DFT results

Q: What does LDA give for an Au_{Al} center in rhombohedral AlBiO3 (R3c) (substituted fraction x = 1/8) (remark: doubtful: it includes the strain energy of another functional's geometry)?
A: The substitution energy is 10.5 eV.

Task: estimate the vdW-DF-cx result for a (010) film of PdNiSn (about 9 Å thick (on the ordered crystal's own axes), with Au for the outermost Pd).
Answer: calculated energy band gap 0.0 eV

Task: estimate the r²SCAN+rVV10 result for a Bi_{Sn} center in Cd2HfO6Sn (R3) (substituted fraction x = 1/4) (remark: doubtful).
Answer: net spin magnetic moment per cell 0.926 μB

Q: What does vdW-DF-cx give for NbTe4W (P-3m1)?
A: The D(E) averaged from about 0.4 eV below to about 0.4 eV above E_F is 0.469 states/eV per atom.

Task: estimate the PBEsol result for BaS3Sn (C2/m).
Answer: onset energy of strong light absorption (abs. coeff. 10/μm) 2.477 eV, spectral reflectance at 589 nm 25.44 %, index of refraction at 589 nm 3.029, extinction coefficient at 589 nm 0.128, index of refraction at 193 nm 2.049 and extinction coefficient at 193 nm 2.118

Task: estimate the r2SCAN result for the (100) surface of La2Ir2Cu (Immm) (8.6 Å film) (remark: doubtful).
Answer: D(E) averaged from about 0.2 eV below to about 0.2 eV above E_F 0.653 states/eV per atom

Task: estimate the r²SCAN-L result for a thin (11-20)-oriented layer of BaGeZn (slab thickness of about 9 Å).
Answer: conduction band minimum below the vacuum level 2.8 eV

Q: What does HSE12 give for a N_{C} center (next to 3 Hf and 3 Ti) in C2Hf3S2Ti (P3m1) (substituted fraction x = 1/8)?
A: The D(E) averaged from about 0.4 eV below to about 0.4 eV above E_F is 0.195 states/eV per atom.

Task: estimate the BEEF-vdW result for Hf substituting for Ti (12-fold site) in Ti6CuGa2 (P-62m) (1 in 18) (remark: doubtful: it includes the strain energy of another functional's geometry).
Answer: substitution energy 0.1 eV

Q: What does r2SCAN give for AlMnRh2 (110) (Fm-3m) (4.2 Å thick)?
A: The average nearest-neighbor distance ⟨d_NN⟩ is 2.526 Å, the separation of the film's two opposite outermost atomic planes is 2.403 Å and the shortest interatomic distance is 2.500 Å.

Q: What does PBEsol give for a neutral H_{i} center in CuInNi4 (F-43m) (24-atom cell, μ_i = μ_i(pure element)) (remark: not the ground state; doubtful)?
A: The ΔE_f is 0.0 eV.

Task: estimate the r2SCAN result for AuCu3-type GaPu3 (311) (6.7 Å thick) (remark: not the ground state).
Answer: magnetization M 4.6 μB per atom